First-principles data

Task: estimate the r2SCAN result for an In atom (bonded to 6 O and 1 H; to 6 O without the defect; 1.93 Å from the defect) at interstitial H (charge -1; as H on metal; nearest metals Zn at 1.7 Å, In at 1.9 Å, Zn at 2.4 Å, In at 3.1 Å and Ga at 3.5 Å) in amorphous InGaZnO4 (remark: such values missed their lab check, which had only other elements; a learned potential made the glass; usually not the lowest form at this charge).
Answer: ¹¹⁵In nuclear quadrupole coupling constant (C_Q) 158 MHz and asymmetry ηQ of the quadrupole coupling tensor 0.26

Task: estimate the HSE06 result for a Ga dangling bond back-bonded to three N atoms near the interface of SiO2 on the polar faces of GaN (Ga-polar GaN(0001) in contact with SiO2, site in GaN 0.7 Å from interface 1, electron chemical potential at the GaN VBM, H2 molecules as reservoir) (remark: one site in one model; not checked against measurements).
Answer: formation energy relative to the H-passivated site (q = +1) -1.93 eV, formation energy relative to the H-passivated site (q = 0) 1.07 eV and formation energy relative to the H-passivated site (q = -1) 4.83 eV